DFT results

Q: What does r²SCAN+D4 give for H4I3PSi in P1, No. 1?
A: The calculated minimum vertical gap between the valence and conduction bands is 0.63 eV.

Q: What does HSE06 hybrid DFT give for Al2AsTe in P63/mmc, No. 194?
A: The calculated minimum vertical gap between the valence and conduction bands is 2.39 eV.

Q: What does r2SCAN meta-GGA give for BaP2Zn2 in Pnma, No. 62?
A: The ρ is 5.17 g cm⁻³, the ΔE vs. competing phases is -119 meV per atom and the cohesive energy is 3.20 eV per atom.

Q: What does r²SCAN+U give for Fe2GeO5 in Cc, No. 9?
A: The mean atomic volume is 10.2 Å^3/atom.

Task: estimate the r²SCAN+D4 result for NOCl in Pnma.
Answer: ΔH_f -0.06 eV per atom

Task: estimate the DFT (PBE) result for H7K2Si in R-3m, No. 166.
Answer: mean atomic volume 12.5 Å^3/atom

Q: What does HSE06 hybrid DFT give for KSe in P-62m, No. 189?
A: The calculated minimum vertical gap between the valence and conduction bands is 2.23 eV.

Q: What does r²SCAN+rVV10 give for BeBiNi2 in P4/nmm, No. 129?
A: The net magnetization is 0.00 μB/atom.

Q: What does r²SCAN+rVV10 give for I3LiZn in C2221, No. 20?
A: The bulk modulus B_0 is 14 GPa.

Task: estimate the r²SCAN+U result for F6Rb2Ti in P-3m1, No. 164.
Answer: net magnetization 0.00 μB/atom

Q: What does DFT (PBE) give for CsPbS4V in I222, No. 23?
A: The ΔH_f is -0.88 eV per atom.

Task: estimate the DFT (PBEsol) result for U3Ni3Bi4 in I-43d.
Answer: ΔH_f -0.09 eV per atom

Q: What does r²SCAN+rVV10 give for Br4ClRbSr2 in I4/mcm, No. 140?
A: The mean atomic volume is 31.1 Å^3/atom.

Task: estimate the r²SCAN+U result for CoCsO2 in Immm, No. 71.
Answer: calculated energy gap 1.40 eV

Q: What does r2SCAN meta-GGA give for Mn3As in Pm-3n?
A: The ρ is 6.99 g cm⁻³, the ΔE vs. competing phases is 177 meV per atom, the cohesive energy is 3.24 eV per atom and the DOS(E_F) is 0.58 per eV per atom.

Q: What does r²SCAN+rVV10 give for AlAcF6 in R-3m?
A: The mean atomic volume is 12.1 Å^3/atom.

Experiment gives RbSb (P212121) a band gap of 0.88 eV.
Q: What does HSE06 hybrid DFT give for RbSb in P212121, No. 19?
A: The calculated energy gap is 1.09 eV.

Q: What does r²SCANh give for FeOCl-type INZr?
A: The calculated energy gap is 2.27 eV.

Q: What does HSEsol give for CuMgP in Pnma, No. 62?
A: The net magnetization is 0.00 μB/atom.

Task: estimate the r2SCAN meta-GGA result for NaNbS2 in P63/mmc.
Answer: ΔH_f -1.43 eV per atom

Task: estimate the r2SCAN meta-GGA result for ReTaW in P4mm, No. 99.
Answer: shear modulus G 153 GPa and elastic modulus 392 GPa

Task: estimate the r2SCAN meta-GGA result for C4TiV3 in I4/mmm, No. 139.
Answer: net magnetization 0.00 μB/atom

Q: What does r2SCAN meta-GGA give for KPtSi3 in I4mm, No. 107?
A: The ρ is 5.69 g cm⁻³, the cohesive energy is 4.38 eV per atom and the DOS(E_F) is 0.412 per eV per atom.

Q: What does a study of an altermagnet's splitting in HSE06 (with r²SCAN+rVV10's k-mesh correction) give for CuFeMnTe4Tl2 in P4222, No. 93 (remark: from a coarse k-mesh)?
A: The HSE06 mean altermagnetic band splitting is 0.025 eV.

Task: estimate the r2SCAN meta-GGA result for BeCLi2 in P4/nmm, No. 129.
Answer: ρ 1.96 g cm⁻³ and cohesive energy 3.46 eV per atom

Q: What does r²SCAN+U give for BiNiO3 in R3c, No. 161?
A: The ρ is 9.04 g cm⁻³, the ΔE vs. competing phases is 74 meV per atom and the DOS(E_F) is 0.21 per eV per atom.

Task: estimate the r2SCAN meta-GGA result for NaNbB2O6 in Pna21.
Answer: net magnetization 0.00 μB/atom

Task: estimate the r2SCAN meta-GGA result for CsCuO2 in Cmcm, No. 63.
Answer: ΔH_f -1.09 eV per atom

Q: What does r2SCAN meta-GGA give for Li4N2Zn in Immm, No. 71 (no spin)?
A: The bulk modulus B_0 is 50 GPa.

Q: What does DFT (PBE) give for F6FeMnZn in C2/m, No. 12?
A: The ΔH_f is -2.17 eV per atom.

Task: estimate the r²SCAN+rVV10 result for Cl3HSi in P63, No. 173.
Answer: net magnetization 0.00 μB/atom

Q: What does DFT (PBE) give for Er2Ir5B4 in Fmmm?
A: The ρ is 14.66 g cm⁻³, the ΔE vs. competing phases is -29 meV per atom and the DOS(E_F) is 0.31 per eV per atom.